- MgNi3B2 (space group P6422): DFT-r2SCAN superconducting transition temperature for μ* = 0.10 0.00 K, superconducting transition temperature for μ* = 0.16 0.00 K